Calculated properties

Crystal  Symmetry  System  Functional  Remark  Isotropic hyperfine interaction with the ²⁹Si nucleus [MHz]  Axial component b of the ²⁹Si hyperfine tensor (A∥ = a + 2b) [MHz]
diamond cubic Si  Fd-3m, #227  Al_Si–Zn_Si, charge 0, spin 1/2, about Cs symmetry, nucleus: Si with 4 Si at 2.35 to 2.36 Å, 3.8 Å from the atom with the most spin, mean of 2 alike  r²SCAN on HSE06 geometries  the cell is far too small for this state; the isotropic part lacks core polarization  -7.30  -3.24